## MgAg2ZrSe4 in I-4
PBEsol results
mean atomic volume: 26.5 Å^3/atom

## Mn5Te4 in I4/m, spins alternating (001) planes
HSE06 results
largest on-site spin moment: 4.391 μ_B